Task: estimate the BEEF-vdW result for intermetallic TiRu3Al2 (space group Cmmm, #65).
Answer: density of states within about 0.2 eV of the Fermi energy 0.761 states/eV per atom